formula; space group; case; theory; result
Ta5Mo; Cmmm; -; rVV10; near-Fermi-level density of states (DOS, window half-width ≈ 0.2 eV) 1.113 states/eV per atom
Cd₃MgGe₈; No. 166; -; DFT-LDA; formation energy 0.18 eV per atom
Sc₃S₂; No. 166; -; r2SCAN meta-GGA; lowest zone-center optical phonon frequency (negative if imaginary) 135.7 1/cm
Y3Ru2Cd; P4/mmm; on the lattice of Y3Ru2In; GGA-PBEsol; ρ_0λ along c 14.15 10⁻¹⁶ Ω m²